DFT results

Within r2SCAN meta-GGA, a statistically disordered mixed crystal of Ba2Y0.25Tm0.75RuO6 in Fm-3m is found to have a mean absolute μ_spin(Ru) in atomic spheres (4f moments not included) of 1.56 μ_B and a mean absolute μ_spin(O) in atomic spheres (4f moments not included) of 0.11 μ_B.